crystal & symmetry & case & theory & result \\
\hline
Fe-Ga-Al compound FeGa4Al & I4/mcm & - & r2SCAN & compression modulus 88 GPa \\
NaSbN2 & I-42d & - & diffusion Monte Carlo on cohesion (with LDA's fixed nodes, against r²SCAN) & ΔE_coh (DMC − DFT) 0.12 eV atom⁻¹ \\
Ba2CrS4 & Pnma & (001) surface & r2SCAN & VBM depth below vacuum 3.91 eV \\
Co2NiB2 & Cmmm & (010) surface & r2SCAN & surface energy 2.34 J/m^2 \\